{"compound": "amorphous-phase InGaZnO4", "system": "O atom (bonded to 1 In and 2 Ga; 2.61 Å from the defect) at an O vacancy holding two H (charge +2; as one H on metal and a hydroxyl; the missing O was bonded to 2 In, 1 Ga and 1 Zn; nearest metals In at 2.0 Å, Zn at 2.1 Å, Ga at 2.3 Å, In at 2.8 Å and Zn at 3.2 Å)", "method": "r2SCAN", "remark": "such values missed their lab check; a learned potential made the glass", "¹⁷O NMR quadrupolar coupling parameter C_Q [MHz]": 6.41, "quadrupole asymmetry parameter η": 0.45}
{"compound": "Zn solute at the (11-23)[1-100] symmetrical tilt grain boundary in hcp Ru", "system": "one solute atom per 0.83 nm²", "method": "PBEsol", "remark": "the same calculation in r2SCAN missed its lab check", "energy change on moving the solute from a substitutional site in bulk Ru to the most stable segregation site [eV]": -0.92}
{"compound": "wurtzite-structure ZnO with 25% of its cation sites occupied by Cd", "system": "(0001) film at +2% biaxial strain, one quasi-random Zn36Cd12O48 cell, single domain", "method": "r2SCAN+rVV10", "remark": "not checked against measurements", "C11 [GPa]": 184, "C12 [GPa]": 120, "C13 [GPa]": 106, "C33 [GPa]": 147, "C44 [GPa]": 35}
{"compound": "amorphous SiO2 with 4.1 OH per nm²", "system": "reaction O-H* + Ru(tmm)(CO)3 → O-Ru(CO)3(tmm·H)* (Ru(tmm)(CO)3 = tricarbonyl(trimethylenemethane)ruthenium) at a full inhibitor layer of 2,2,6,6-tetramethyl-3,5-heptanedione (enol) (bound by Hthd + OH* → C11H19O2* + H2O; 1.4 per nm²), 1.45 nm² cell, gas at 10 Pa", "method": "transition-state theory on HSE06-D3(BJ)//r2SCAN+rVV10", "remark": "not checked against measurements; an unconfirmed saddle; one patch of a glass that a learned potential made; the product can fall back, so it assumes a further step that takes 1 s; the reference layer relaxed to a lower form; the slab has a lower form; with estimated vibrations", "log10 of the site-normalised net rate (s⁻¹) at 150 °C, parallel reactions not considered": -23.2, "log10 of the site-normalised net rate (s⁻¹) at 250 °C, parallel reactions not considered": -21.5, "log10 of the site-normalised net rate (s⁻¹) at 350 °C, parallel reactions not considered": -20.3}